Computed values

1. LaPd2ZnAl in P4/nmm: DFT (r2SCAN) (remark: metallic, and in good metals electrons carry most of the heat) bulk modulus divided by modulus of rigidity 5.95, longitudinal acoustic velocity 4.02 km/s, transverse sound velocity 1.49 km/s, average sound speed v_avg 1.69 km/s, TD 187 K, amorphous limit of the lattice thermal conductivity 0.54 W/m-K
2. BaPdAgGe2 in I-4m2: DFT (r2SCAN) ρλ product along the least favorable axis 16.4 ×10⁻¹⁶ Ω m²
3. AlCo₂La₂C in Immm: DFT (r2SCAN) plasma frequency 2.27 eV, RMS Fermi velocity 2.54 ×10⁵ m/s, bulk resistivity × electron mean free path 26.8 ×10⁻¹⁶ Ω m², minimum plasma energy ħω_p 2.07 eV, highest plasma frequency ωp in any direction 2.53 eV, resistivity × MFP along the best axis 22.6 ×10⁻¹⁶ Ω m²
4. AgMg₄Y₅ in P4/mmm: DFT (r2SCAN) Y 4d partial density of states at the Fermi level per eV per Y atom 1.21, Ag 4d partial density of states at the Fermi level per eV per Ag atom 0.055
5. AgPd₉Sc₂ in P4/mmm: DFT (r2SCAN) nearest-neighbour Sc–Pd distance 2.78 Å, nearest-neighbour Pd–Ag distance 2.80 Å, shortest Pd–Pd distance 2.80 Å
6. YCsGeSe₃ in P2₁/m: r2SCAN+rVV10 electron effective mass along the b axis 0.16 m_0, conduction-band effective mass at 4° from the a axis 2.2 m_0, electron mass 4° off the ab-plane normal 26 m_0
7. He in Fm-3m: hybrid DFT (HSE06) (remark: HSE06's gap comes out well under the semilocal one, so its electrons may have settled in another state) calculated smallest direct band-gap energy Eg,dir 17.34 eV, calculated electronic band gap Eg with SOC included 17.31 eV
8. InZr₄Ge₇ in I-4m2: DFT (r2SCAN) G 75.1 GPa, Young's modulus 185 GPa, Poisson's ratio 0.23, ρ 7.32 g/cm3, bulk modulus under hydrostatic loading 113 GPa, AU 0.21